Mg2P3I in C2/c | r²SCANh | volume 23.6 A^3/atom
ReNClF4 in P-1 | r²SCAN+rVV10 | volume 15.6 A^3/atom